Simulation summary

* wurtzite TeZn (P6₃mc), Al atom occupying a Zn lattice site, growth conditions most conducive to defect formation: r2SCAN+rVV10 with HSE06 band edges formation energy with the Fermi level at midgap 0.40 eV
* BaPt₄Si₄ (I4/m), (100) surface, terminated by Ba over 2 Si: DFT (r2SCAN) WF 2.57 eV
* ferroelectric orthorhombic O₂Zr, Cu atom occupying a Zr lattice site: r2SCAN with HSE06 band edges (remark: further charges may be stable) (+3/+1) transition level above the valence band 0.84 eV, (+3/+1) transition level below the conduction band 4.65 eV, (+1/-1) transition level above the valence band 1.15 eV, (+1/-1) transition level below the conduction band 4.35 eV, (-1/-2) double acceptor level above the valence band 1.91 eV, (-1/-2) double acceptor level below the conduction band 3.58 eV
* alpha-Al2O3 (R-3c), C on Al's site next to Ge on Al's site: hybrid DFT (HSE06) (remark: C_Al–Ge_Al(-4) can rearrange into a lower defect; C_Al–Ge_Al(-4) has rearranged away from the named sites; the host may rearrange around C_Al–Ge_Al(-4); C_Al–Ge_Al(-4) may not be converged; C_Al–Ge_Al(-6) has rearranged away from the named sites; some electrons of C_Al–Ge_Al(-6) may be the host's own; C_Al–Ge_Al(-6) may not be converged) (-4/-6) transition level above the valence band 7.54 eV, (-4/-6) transition level below the conduction band 0.56 eV
* chalcopyrite BeSnAs2 (I-42d), As vacancy, in the growth that favours it most: r2SCAN with HSE06 band edges formation energy with the Fermi level at midgap 1.65 eV
* B2 FeTi, (111) surface, terminated by half a layer of Fe over Ti: DFT (r2SCAN) WF 3.71 eV
* AlCu₂GaS₂Se₂ (C2), N atom occupying a S lattice site: hybrid DFT (HSE06) (remark: further charges may be stable) (0/-1) acceptor level above the valence band 0.42 eV, (0/-1) acceptor level below the conduction band 1.75 eV
* Bi₅Fe₂O₁₂ (C2/m), (100) surface, terminated by Bi over Bi and 2 O: DFT (r2SCAN) mean tensile surface stress (τ_11 + τ_22)/2 1.0 N/m
* BaCaMgPSb (Cmc2₁), Ni atom occupying a Mg lattice site, growth conditions most conducive to defect formation: r2SCAN+rVV10 with HSE06 band edges formation energy with the Fermi level at midgap 1.52 eV
* Ba₂C₆CaN₆O₆ (R3̄), (0001) surface, terminated by Ba over C₃O₃N₃: DFT (r2SCAN) calculated forbidden gap width at the crystal surface 4.86 eV
* Cu₀.₁₂₅Ni₀.₈₇₅O (Fm3̄m), statistically disordered mixed crystal: hybrid DFT (HSE06) calculated energy gap 2.57 eV
* wurtzite GaAs (P63mc), interstitial H: r2SCAN with HSE06 band edges ZPL (h⁺ capture at q = 0) 1.02 eV, E_rel (h⁺ capture at q = 0) 0.39 eV, avg. phonon energy (h⁺ capture at q = 0) 148 meV, classical barrier height E_b for nonradiative h⁺ capture at q = 0 0.26 eV, PL peak position for radiative hole capture by the 0 charge state 0.63 eV, emission linewidth at 300 K for hole capture by the 0 charge state 0.57 eV
* NiIr2F9 (P321): DFT (r2SCAN) Ni local moment 1.72 μ_B, Ir local moment 0.27 μ_B
* ilmenite-type MnO₃Sn, (101̄4) surface, terminated by O over 2 O: r2SCAN+U γ_surf 1.10 J m-2
* Ba₂IrO₄ (I4₁/acd), (103) surface, terminated by BaO₂ over Ir: DFT (r2SCAN) mean tensile surface stress (τ_11 + τ_22)/2 -0.6 N/m
* CN₇Ti₈ (Fm3̄m), (100) surface, terminated by Ti₄CN₃ over Ti₄N₄: DFT (r2SCAN) WF 3.05 eV